DFT results

When Ba2Ge [Pnma] is calculated with r2SCAN+rVV10, the mass density is 5.05 g/cm^3, the E_hull (compound itself excluded from the hull) is -71 meV/atom and the cohesion energy is 3.50 eV per atom.
We ran r2SCAN+rVV10 on Ni2MnSe3 [P63/mmc] and found that its mass density is 6.67 g/cm^3, its E_hull (compound itself excluded from the hull) is 5 meV/atom and its cohesion energy is 4.11 eV per atom.
When AgCd2InSe4 [I-4] is calculated with PBEsol, the mass density is 5.72 g/cm^3.
When PdBr2 [Pnnm] is calculated with r2SCAN+rVV10, the mass density is 5.59 g/cm^3, the E_hull (compound itself excluded from the hull) is 30 meV/atom and the cohesion energy is 2.84 eV per atom. Experimentally, PdBr2 (P21/c) has a density of 5.17 g/cm³ (289 K) and a cohesive energy of 2.47 eV per atom (heats of formation).
We ran r2SCAN on TlBa2SbO6 [I4/m] and found that its mass density is 7.75 g/cm^3 and its cohesion energy is 4.69 eV per atom.
We ran r2SCAN on LuIrBe [Imm2] and found that its mass density is 13.02 g/cm^3, its E_hull (compound itself excluded from the hull) is 39 meV/atom, its cohesion energy is 5.81 eV per atom and its density of states at the Fermi level is 0.49 per eV per atom.
When Cu2CoO3 [Pmmn] is calculated with r2SCAN, the mass density is 6.35 g/cm^3.
We ran r2SCAN on scheelite-type SrMoO4 [I41/a] and found that its mass density is 4.69 g/cm^3 and its cohesion energy is 5.90 eV per atom. As measured, it has a density of 4.662 g/cm³ (scheelite).